DFT results

Formula, Space group, System, Method, Remark, Result
cadmium tin selenide (CdSnSe2), P-6m2, P = 1.5 GPa, rVV10, -, N(E) within ~0.2 eV of EF 0.393 states/eV per atom
hafnium niobium chromium nitride (Hf2Nb2CrN5), I4/mmm, "(001) biaxial strain, ε∥ = +2.4%, ε⊥ = 0", r²SCAN, -, N(E) within ~0.2 eV of EF 0.413 states/eV per atom; spin polarization near EF 6.07 %; maximum atom-resolved spin moment 3.073 Bohr magnetons
indium iron oxide (InFeO3), R-3c, keeping the InAlO3 lattice, PBEsol, -, N(E) within ~0.2 eV of EF 0.612 states/eV per atom; spin polarization near EF -49.86 %; maximum atom-resolved spin moment 1.980 Bohr magnetons
TaWTe4, P-6m2, +2.25% shear strain between [1-100] and [0001], PBEsol, -, N(E) within ~0.2 eV of EF 0.541 states/eV per atom
MoCrN3F3, Cm, -, MS2, -, N(E) within ~0.2 eV of EF 0.097 states/eV per atom; spin polarization near EF -2.31 %; maximum atom-resolved spin moment 1.205 Bohr magnetons
lithium tantalum osmium oxide (Li2TaOsO6), R3, -, PBE, -, N(E) within ~0.2 eV of EF 0.269 states/eV per atom; spin polarization near EF 33.21 %; maximum atom-resolved spin moment 1.805 Bohr magnetons
Pt4GeSi, P-6m2, -, PBE, -, N(E) within ~0.2 eV of EF 0.447 states/eV per atom
Sr2HfMnO6, P4/mmm, "+4.5% uniaxial strain along [100], other dimensions held", PBE, not the ground state; doubtful, N(E) within ~0.2 eV of EF 0.211 states/eV per atom; spin polarization near EF 73.67 %
Mo-Pt compound Mo2Pt3, P-3m1, -, PW91, -, N(E) within ~0.2 eV of EF 1.259 states/eV per atom
Zr-Ti-Zn-Sn compound ZrTi2Zn2Sn2, Fmmm, -, LDA, -, N(E) within ~0.2 eV of EF 0.695 states/eV per atom
In-Ga-Bi compound In4GaBi5, R3m, "(0001) biaxial strain, ε∥ = +2.25%, ε⊥ = 0", PBE, doubtful, N(E) within ~0.2 eV of EF 0.152 states/eV per atom
Sc2CuSnN4, P-6m2, -, LDA, -, N(E) within ~0.2 eV of EF 0.410 states/eV per atom